| Compound | Space group | Functional | Result |
|---|---|---|---|
| Ba2Pd3Si5 | Ibam | r2SCAN meta-GGA | absorptive part of the interband relative permittivity at 3 eV 9.0; absorptive part of the interband relative permittivity at 5 eV 7.1 |
| PdAu | C2/m | r2SCAN meta-GGA | absorptive part of the interband relative permittivity at 3 eV 11; absorptive part of the interband relative permittivity at 5 eV 5.2 |
| Sc6Ru5Al | Immm | r2SCAN meta-GGA | absorptive part of the interband relative permittivity at 0.5 eV 95; absorptive part of the interband relative permittivity at 0.75 eV 66; absorptive part of the interband relative permittivity at 1 eV 39; absorptive part of the interband relative permittivity at 1.25 eV 22; absorptive part of the interband relative permittivity at 1.5 eV 14; absorptive part of the interband relative permittivity at 2 eV 14 |
| AuInSn | F-43m | r2SCAN meta-GGA | absorptive part of the interband relative permittivity at 3 eV 17; absorptive part of the interband relative permittivity at 5 eV 3.7 |
| Ca2Ni2GaC | Immm | r2SCAN meta-GGA | absorptive part of the interband relative permittivity at 3 eV 8.2; absorptive part of the interband relative permittivity at 5 eV 4.1 |
| La2Rh3InAs4 | P-4m2 | r2SCAN meta-GGA | absorptive part of the interband relative permittivity at 3 eV 14; absorptive part of the interband relative permittivity at 5 eV 8.8 |
| CaIn2Ga | P4/mmm | r2SCAN meta-GGA | absorptive part of the interband relative permittivity at 3 eV 4.9; absorptive part of the interband relative permittivity at 5 eV 4.3 |
| RhZn3 | P63/mmc | r2SCAN meta-GGA | absorptive part of the interband relative permittivity at 3 eV 7.1; absorptive part of the interband relative permittivity at 5 eV 7.1 |
| Pt2Zn3Ge2 | P63/mmc | r2SCAN meta-GGA | absorptive part of the interband relative permittivity at 3 eV 10; absorptive part of the interband relative permittivity at 5 eV 8.4 |
| MoNiRu2 | P4/mmm | r2SCAN meta-GGA | absorptive part of the interband relative permittivity at 3 eV 31; absorptive part of the interband relative permittivity at 5 eV 8.0 |
| HfZrNiP | P21/m | r2SCAN meta-GGA | absorptive part of the interband relative permittivity at 0.5 eV 59; absorptive part of the interband relative permittivity at 0.75 eV 49; absorptive part of the interband relative permittivity at 1 eV 33; absorptive part of the interband relative permittivity at 1.25 eV 23; absorptive part of the interband relative permittivity at 1.5 eV 16; absorptive part of the interband relative permittivity at 2 eV 14 |
| Zr3PdPt2Zn2Al | Amm2 | r2SCAN meta-GGA | absorptive part of the interband relative permittivity at 3 eV 13; absorptive part of the interband relative permittivity at 5 eV 11 |